La-substituted polar orthorhombic HfO₂ with La on 12.5% of cation sites and 3.12% of the O sites vacant to compensate it, (001) film at +2% biaxial strain, one quasi-random Hf28La4O62 cell, lowest unconstrained path found for polarization reversal in 32 formula units by HSE06 on r2SCAN+rVV10 geometries (remark: not checked against measurements; the polar phase is strongly distorted) => switching barrier 90.5 meV per formula unit
Y-substituted polar orthorhombic HfO₂ with Y on 6.25% of cation sites and 1.56% of the O sites vacant to compensate it, (001) film at +3% biaxial strain, one quasi-random Hf30Y2O63 cell, lowest unconstrained path found for polarization reversal in 32 formula units by DFT (LDA) (remark: not checked against measurements; the path passes a structure below both polar states; its saddle is one of uniform reversal) => switching barrier 21.4 meV per formula unit
BeO (wurtzite), Mg content 25% of cation sites, stress-free, one quasi-random Be36Mg12O48 cell, lowest unconstrained path found for polarization reversal in 48 formula units by DFT-PBEsol (remark: not checked against measurements) => switching barrier 40.8 meV per formula unit
Ag-substituted polar orthorhombic Hf₀.₅Zr₀.₅O₂ with Ag on 6.25% of cation sites and 4.69% of the O sites vacant to compensate it, stress-free, one quasi-random Hf15Zr15Ag2O61 cell, lowest unconstrained path found for polarization reversal in 32 formula units by DFT-r2SCAN (remark: not checked against measurements; its saddle is one of uniform reversal) => switching barrier 13.7 meV per formula unit